Calculations on ZrCd2 (space group No. 139) (+3% equibiaxial strain in (001)) with DFT (PBEsol) yield a lattice constant a of 3.212 Å, a lattice constant c of 12.18 Å, a density of 8.355 g/cm³, a mean distance to the nearest neighbour of 3.022 Å, a shortest distance from Zr to its first shell of neighbours of 3.071 Å and a longest distance from Zr to its first shell of neighbours of 3.212 Å.
Calculations on titanium(IV) oxide (space group No. 62) with DFT (PBE) yield a lattice constant a of 5.973 Å, a lattice constant b of 3.770 Å, a lattice constant c of 9.061 Å, a density of 2.600 g/cm³, a mean distance to the nearest neighbour of 1.841 Å and a shortest distance from Ti to its first shell of neighbours of 1.784 Å. As measured, TiO2 (rutile, P42/mnm) has a density of 4.245 g/cm³.
With r2SCAN meta-GGA, we obtain for scandium orthoaluminate (space group No. 8) (uniaxial [100] strain of -1.6%) a lattice constant a of 11.55 Å, a lattice constant b of 3.035 Å, a lattice constant c of 6.349 Å, a density of 3.733 g/cm³, a mean distance to the nearest neighbour of 1.886 Å and a shortest distance from Al to its first shell of neighbours of 1.780 Å. In the lab, unstrained ScAlO3 (perovskite, Pnma) shows a density of 4.28 g/cm³.
Calculations on WMoS2Te2 (space group P-6m2) with rev-vdW-DF2 yield a lattice constant a of 3.344 Å, a lattice constant c of 13.20 Å, a density of 7.782 g/cm³, a mean distance to the nearest neighbour of 2.583 Å, a shortest distance from W to its first shell of neighbours of 2.714 Å and a longest distance from W to its first shell of neighbours of 2.714 Å.
Calculations on ZrTiSiGe (space group Pmm2) (-1.5% uniaxial strain along [100]) with DFT (PBEsol) yield a lattice constant a of 3.711 Å, a lattice constant b of 3.850 Å, a lattice constant c of 4.594 Å, a density of 6.066 g/cm³, a mean distance to the nearest neighbour of 2.674 Å and a shortest distance from Ge to its first shell of neighbours of 2.674 Å.
Calculations on AlIn3N4 (space group No. 8) with r2SCAN meta-GGA yield a lattice constant a of 12.60 Å, a lattice constant b of 3.424 Å, a lattice constant c of 5.955 Å, a density of 6.247 g/cm³, a mean distance to the nearest neighbour of 2.021 Å and a β of the conventional cell of 117.8 °.
Calculations on TaIrO4 (space group P21/c) with DFT (PBE) yield a lattice constant a of 5.037 Å, a lattice constant b of 4.998 Å, a lattice constant c of 5.015 Å, a density of 11.50 g/cm³, a mean distance to the nearest neighbour of 2.032 Å and a β of the conventional cell of 90.20 °.
With DFT (PBE), we obtain for CoAgCu6 (space group No. 123) (-2% equibiaxial strain in (001)) a lattice constant a of 3.630 Å, a lattice constant c of 7.513 Å, a density of 9.191 g/cm³, a mean distance to the nearest neighbour of 2.544 Å, a shortest distance from Ag to its first shell of neighbours of 2.567 Å and a longest distance from Ag to its first shell of neighbours of 2.690 Å.
With PBE+D3(BJ), we obtain for CuInCl4 (space group No. 10) (at 2 GPa) a lattice constant a of 5.495 Å, a lattice constant b of 3.684 Å, a lattice constant c of 6.265 Å, a density of 4.193 g/cm³, a mean distance to the nearest neighbour of 2.497 Å and a shortest distance from Cu to its first shell of neighbours of 2.507 Å.
Calculations on TbFe10Ge2 (space group P4/nmm) with DFT (PBE) yield a lattice constant a of 8.385 Å and a lattice constant c of 4.870 Å.
With PBE+D3(BJ), we obtain for NbMo2ReS8 (space group No. 187) (-0.75% equibiaxial strain in (0001)) a lattice constant a of 3.177 Å, a lattice constant c of 23.76 Å, a density of 5.815 g/cm³, a mean distance to the nearest neighbour of 2.409 Å, a shortest distance from Mo to its first shell of neighbours of 2.403 Å and a longest distance from Mo to its first shell of neighbours of 2.409 Å.
With DFT (PBEsol), we obtain for NbZr3O8 (space group P-4m2) (-1% biaxial strain in the (001) plane) a lattice constant a of 3.537 Å, a lattice constant c of 10.29 Å, a density of 6.381 g/cm³, a mean distance to the nearest neighbour of 2.057 Å, a shortest distance from O to its first shell of neighbours of 2.034 Å and a longest distance from O to its first shell of neighbours of 2.606 Å.
Calculations on AgLiTa2S6 (space group Cmmm) (at 3 GPa) with r2SCAN meta-GGA yield a lattice constant a of 9.061 Å, a lattice constant b of 9.076 Å, a lattice constant c of 4.723 Å, a density of 5.722 g/cm³, a mean distance to the nearest neighbour of 2.463 Å and a shortest distance from Ta to its first shell of neighbours of 2.361 Å.
Calculations on Pb2RuNbO6 (space group No. 123) (at 1.5 GPa) with DFT (PBEsol) yield a lattice constant a of 5.606 Å, a lattice constant c of 3.982 Å, a density of 9.346 g/cm³, a mean distance to the nearest neighbour of 2.140 Å and a mean distance from the Pb site to its 12 nearest neighbours of 2.807 Å.
Calculations on Mg2Zn3O5 (space group No. 8) (+1.2% equibiaxial strain in (001)) with r2SCAN meta-GGA yield a lattice constant a of 10.80 Å, a lattice constant b of 3.271 Å, a lattice constant c of 7.881 Å, a density of 4.523 g/cm³, a mean distance to the nearest neighbour of 1.972 Å and a shortest distance from O to its first shell of neighbours of 1.962 Å.
Calculations on ScGa2AlN4 (space group P-42m) with DFT (PBEsol) yield a lattice constant a of 4.579 Å, a lattice constant c of 4.516 Å, a density of 4.689 g/cm³ and a mean distance to the nearest neighbour of 1.942 Å.